First-principles data

Ga7AlAs8 (space group Cm), neutral As vacancy (site 8 of 8), 48-atom cell
functional: WC
remark: doubtful
net spin magnetisation per cell: 0.372 μB
largest atomic spin magnetic moment: 0.034 μB